Q: What does GGA-PBEsol give for Sc2InGaAl4O12 (P1, no. 1)?
A: The ΔE_mix vs. Cm ScGaAl2O6 and Cm ScInAl2O6 is 0.787 meV per atom.